First-principles data

With optB86b-vdW, we obtain for a two-layer MoSSe stack with atomic planes S, Mo, Se, Se, Mo, S from bottom to top, in AbA AbA stacking (under a vertical pressure of 1 GPa, sites lettered from the bottom, anions in capitals) (remark: not checked against measurements; sensitive to the choice of valence shells) an energy (enthalpy) difference with respect to the AbA BcB configuration of 98.27 meV per unit cell and a vdW gap d_vdW (atomic plane to atomic plane) of 3.663 Å.